Simulation summary

bixbyite In2O3, vanadium-on-In substitution, charge 0, spin 1, on the In site with 6 O at a mean 2.19 Å, about C2 symmetry, nucleus: V with 6 O at 2.02 to 2.15 Å, part of the defect and with the most spin; r2SCAN on HSE06 geometries (remark: transition-metal guests' couplings missed their lab check; the orbital term is left out, and may be large); Fermi contact contribution to the ⁵¹V hyperfine coupling: -98.3 MHz; dipolar ⁵¹V hyperfine coupling T (A∥ = a_iso + 2T): 17.9 MHz